Computed values

Within PBEsol, Sc2SbTe (space group R-3m, rhombohedral) (in the Sc2SbSe lattice) (remark: without LO-TO splitting) is found to have a highest phonon wavenumber at q = 0 (without LO–TO splitting) of 271 cm-1.

TiSiO4 (space group Cmmm) was studied in CAM-B3LYP, where its theoretical band-gap energy equals 5.87 eV.

Within r2SCAN, KAuSe (space group Cmcm) is found to have a formation energy per atom of -0.85 eV/atom.

Within r2SCAN, Cs2La2SSe3 (space group P3m1, trigonal) is found to have a hole eff. mass (directional harmonic avg.) of 0.936 m_e.